Calculated properties

PBEsol on HSE06 geometries run on α-quartz SiO₂ (space group P3₂21), Sn replacing Si neighboring As replacing Si, charge 0, spin 1/2, about C1 symmetry, nucleus: Si with 4 O at 1.60 to 1.63 Å, 3.18 Å from the atom with the most spin (remark: this charge is never the stable one) finished: ∫(ρ↑ − ρ↓) dV over the atom's Voronoi cell = 0.009 electrons
hybrid DFT (HSE06) run on hafnon (HfSiO₄), F replacing O neighboring B replacing Si, charge -1, spin 1/2, about Cs symmetry, nucleus: Si with 4 O at 1.65 to 1.70 Å, 2.55 Å from the atom with the most spin (remark: this charge is never the stable one) finished: ∫(ρ↑ − ρ↓) dV over the atom's Voronoi cell = 0.157 electrons, s contribution to the site's PAW-sphere spin magnetisation = 0.014 electrons, p contribution to the site's PAW-sphere spin magnetisation = 0.037 electrons, d-projected spin magnetization within the atom's PAW sphere = 0.025 electrons
r2SCAN on HSE06 geometries run on hafnium zirconium oxide (HfZrO₄) (space group Pc), Ga replacing Hf neighboring F replacing O, polar orthorhombic phase, Hf and Zr in alternate (001) planes, charge +1, spin 1/2, on the O site with 2 Hf and 1 Zr at a mean 2.11 Å, about C1 symmetry, nucleus: Hf with 7 O at 2.01 to 2.40 Å, 2.4 Å from the atom with the most spin (remark: a lower, rearranged state exists) finished: ∫(ρ↑ − ρ↓) dV over the atom's Voronoi cell = -0.009 electrons
DD-PBE0 on HSE06 geometries run on rutile SnO2 (space group P42/mnm), C on O's site, charge +3, spin 1/2, about C1 symmetry, nucleus: Sn with 6 O at 1.98 to 2.29 Å, 3.16 Å from the atom with the most spin (remark: this charge is never the stable one; a lower, rearranged state exists) finished: ∫(ρ↑ − ρ↓) dV over the atom's Voronoi cell = 0.004 electrons
DD-PBE0 on HSE06 geometries run on monoclinic HfO₂, Sr replacing Hf neighboring S replacing O, charge +1, spin 1/2, on the O site with 3 Hf at a mean 2.08 Å, about C1 symmetry, nucleus: Hf with 6 O at 2.02 to 2.21 Å and 1 S at 2.49 Å, 2.49 Å from the atom with the most spin (remark: this charge is never the stable one) finished: ∫(ρ↑ − ρ↓) dV over the atom's Voronoi cell = 0.001 electrons
r2SCAN on HSE06 geometries run on C (space group Fd-3m), Pd at a substitutional site, charge 0, spin 1, about C3v symmetry, nucleus: C with 4 C at 1.52 to 1.55 Å, 3.93 Å from the atom with the most spin, mean of 6 alike finished: ∫(ρ↑ − ρ↓) dV over the atom's Voronoi cell = 0.032 electrons
hybrid DFT (HSE06) run on ZrSiO4 (space group I41/amd), Al on Si's site next to Y on Zr's site, charge -1, spin 1/2, about Cs symmetry, nucleus: Si with 4 O at 1.62 to 1.63 Å, 3.51 Å from the atom with the most spin, mean of 2 alike finished: ∫(ρ↑ − ρ↓) dV over the atom's Voronoi cell = 0.000 electrons
PBEsol on HSE06 geometries run on monoclinic ZrO2 (space group P21/c), Cl on O's site next to N on O's site, charge +1, spin 1/2, on the O site with 3 Zr at a mean 2.09 Å and the O site with 3 Zr at a mean 2.09 Å, about C1 symmetry, nucleus: Zr with 5 O at 2.04 to 2.24 Å, 1 N at 2.16 Å and 1 Cl at 2.63 Å, 2.16 Å from the atom with the most spin (remark: this charge is never the stable one) finished: ∫(ρ↑ − ρ↓) dV over the atom's Voronoi cell = -0.005 electrons
PBEsol on HSE06 geometries run on 3C-SiC (space group F-43m), Mg on Si's site, 3C polytype, charge +1, spin 3/2, about Td symmetry, nucleus: Si with 4 C at 1.86 to 1.89 Å, 1.86 Å from the atom with the most spin, mean of 12 alike finished: ∫(ρ↑ − ρ↓) dV over the atom's Voronoi cell = 0.009 electrons
PBEsol on HSE06 geometries run on cubic InP (space group F-43m), missing P atom neighboring Mg replacing In, charge +1, spin 1/2, about C3v symmetry, nucleus: In with 4 P at 2.55 to 2.59 Å, 4.02 Å from the atom with the most spin, mean of 6 alike (remark: this charge is never the stable one) finished: ∫(ρ↑ − ρ↓) dV over the atom's Voronoi cell = 0.006 electrons
r2SCAN on HSE06 geometries run on diamond-cubic Ge, interstitial F neighboring a vacancy, at the measured lattice, charge -1, spin 1, about Cs symmetry, nucleus: Ge with 4 Ge at 2.45 to 2.47 Å, 4.17 Å from the atom with the most spin, mean of 2 alike (remark: the ground state is unsure; probably depends on the cell's size) finished: ∫(ρ↑ − ρ↓) dV over the atom's Voronoi cell = 0.036 electrons
hybrid DFT (HSE06) run on diamond cubic Si (space group Fd-3m), interstitial Cr neighboring In at a substitutional site, charge +1, spin 2, about Cs symmetry, nucleus: Si with 4 Si at 2.33 to 2.36 Å, 4.89 Å from the atom with the most spin finished: ∫(ρ↑ − ρ↓) dV over the atom's Voronoi cell = 0.018 electrons, s contribution to the site's PAW-sphere spin magnetisation = 0.003 electrons, p contribution to the site's PAW-sphere spin magnetisation = 0.005 electrons, d-projected spin magnetization within the atom's PAW sphere = 0.001 electrons
PBEsol on HSE06 geometries run on monoclinic Ga₂O₃, interstitial C, charge +1, spin 1/2, about C1 symmetry, nucleus: Ga with 3 O at 1.82 to 1.86 Å and 1 C at 1.89 Å, 1.89 Å from the atom with the most spin (remark: this charge is never the stable one) finished: ∫(ρ↑ − ρ↓) dV over the atom's Voronoi cell = 0.025 electrons
hybrid DFT (HSE06) run on zinc-blende GaAs, Au replacing Ga, charge 0, spin 1, about C3v symmetry, nucleus: Ga with 4 As at 2.43 to 2.46 Å, 3.97 Å from the atom with the most spin, mean of 3 alike (remark: the ground state is unsure; sensitive to the k-mesh) finished: ∫(ρ↑ − ρ↓) dV over the atom's Voronoi cell = 0.012 electrons, s contribution to the site's PAW-sphere spin magnetisation = 0.002 electrons, p contribution to the site's PAW-sphere spin magnetisation = 0.010 electrons, d-projected spin magnetization within the atom's PAW sphere = 0.002 electrons
PBEsol on HSE06 geometries run on wurtzite GaN (space group P6₃mc), Fe replacing Ga neighboring Be replacing Ga, charge 0, spin 3, about C1 symmetry, nucleus: Fe with 4 N at 1.96 to 1.98 Å, part of the defect and with the most spin (remark: a state with opposed spins is lower; not HSE06's ground state; not a gapped ground state in this method) finished: ∫(ρ↑ − ρ↓) dV over the atom's Voronoi cell = 3.844 electrons
r2SCAN on HSE06 geometries run on 3C-GaP, Pt replacing Ga, charge -2, spin 1/2, about Cs symmetry, nucleus: Pt with 4 P at 2.32 to 2.33 Å, part of the defect and with the most spin finished: ∫(ρ↑ − ρ↓) dV over the atom's Voronoi cell = 0.379 electrons
r2SCAN on HSE06 geometries run on wurtzite AlN (space group P63mc), O on N's site next to Zr on Al's site, charge -1, spin 1/2, about Cs symmetry, nucleus: Zr with 1 O at 2.11 Å and 4 N at 2.11 to 2.80 Å, part of the defect and with the most spin finished: ∫(ρ↑ − ρ↓) dV over the atom's Voronoi cell = 0.488 electrons
r2SCAN on HSE06 geometries run on zinc-blende BN, Si replacing B neighboring C replacing N, charge +1, spin 1/2, about C3v symmetry, nucleus: Si with 3 N at 1.69 Å and 1 C at 1.74 Å, part of the defect, 1.74 Å from the atom with the most spin (remark: probably depends on the cell's size) finished: ∫(ρ↑ − ρ↓) dV over the atom's Voronoi cell = 0.043 electrons
hybrid DFT (HSE06) run on sinoite (Si₂N₂O), F replacing O neighboring B replacing Si, charge -1, spin 1/2, about C1 symmetry, nucleus: Si with 1 F at 1.69 Å and 3 N at 1.79 to 1.91 Å, with the most spin (remark: this charge is never the stable one) finished: ∫(ρ↑ − ρ↓) dV over the atom's Voronoi cell = 0.548 electrons, s contribution to the site's PAW-sphere spin magnetisation = 0.108 electrons, p contribution to the site's PAW-sphere spin magnetisation = 0.124 electrons, d-projected spin magnetization within the atom's PAW sphere = 0.020 electrons
DD-PBE0 on HSE06 geometries run on anatase TiO₂, Cr replacing Ti, charge +2, spin 1, about Cs symmetry, nucleus: Ti with 6 O at 1.86 to 2.02 Å, 3.0 Å from the atom with the most spin, mean of 2 alike (remark: a lower, rearranged state exists; the ground state is unsure) finished: ∫(ρ↑ − ρ↓) dV over the atom's Voronoi cell = 0.007 electrons
DD-PBE0 on HSE06 geometries run on β-Si₃N₄, Sc replacing Si, charge 0, spin 1/2, about Cs symmetry, nucleus: Si with 4 N at 1.73 to 1.75 Å, 3.33 Å from the atom with the most spin, mean of 4 alike finished: ∫(ρ↑ − ρ↓) dV over the atom's Voronoi cell = 0.000 electrons
r2SCAN on HSE06 geometries run on rock-salt MgO, missing Mg atom neighboring Sc replacing Mg, charge 0, spin 1/2, about Cs symmetry, nucleus: Sc with 6 O at 2.03 to 2.18 Å, part of the defect, 4.59 Å from the atom with the most spin (remark: HSE06, which gave the structure, may spread the hole too far) finished: ∫(ρ↑ − ρ↓) dV over the atom's Voronoi cell = 0.000 electrons
DD-PBE0 on HSE06 geometries run on zincite (ZnO), Ru replacing Zn, charge 0, spin 2, about Cs symmetry, nucleus: Ru with 4 O at 2.08 to 2.21 Å, part of the defect and with the most spin finished: ∫(ρ↑ − ρ↓) dV over the atom's Voronoi cell = 3.256 electrons
hybrid DFT (HSE06) run on cubic Y₂O₃ (space group Ia-3), interstitial O neighboring interstitial H, charge 0, spin 1/2, about C1 symmetry, nucleus: Y with 7 O at 2.25 to 2.38 Å, 2.26 Å from the atom with the most spin (remark: this charge is never the stable one) finished: ∫(ρ↑ − ρ↓) dV over the atom's Voronoi cell = -0.008 electrons, s contribution to the site's PAW-sphere spin magnetisation = -0.002 electrons, p contribution to the site's PAW-sphere spin magnetisation = -0.004 electrons, d-projected spin magnetization within the atom's PAW sphere = -0.009 electrons, f-electron spin density integrated over the atomic PAW sphere = 0.001 electrons